Calculated properties

Formula & Case & Theory & Remark & Zn 2p3/2 core-level binding energy (CLBE, from the surface's pre-adsorption vacuum level, aligned to one measured peak) [eV] \\
\hline
hydroxylated wurtzite ZnO(0001) (5.6 bridging OH/nm²) & surface Zn atom (bonded to 4 O; 1.3 Å below the adsorbate-free surface's top heavy atom) beside intact adsorbed trisilylamine, surface coverage 0.92 nm⁻² & HSE06 ΔSCF on r²SCAN+rVV10 geometries & its lab check passed, but had no case like this; the slab has an unscreened polarization field; the slab's own field lowers the top's lines by roughly 0.2 eV against the substrate's; its calibration, in a metal, may not carry over; at best metastable, as a reacted form is lower; a bond of the surface opens & 1024.35 \\